{"formula": "Ge3Sn2SiN8", "sg": "Pm", "xc": "GGA-PBEsol", "ΔE_mix vs. Pm Ge3Si3N8 and Pm Ge3Sn3N8 [meV per atom]": 12.68}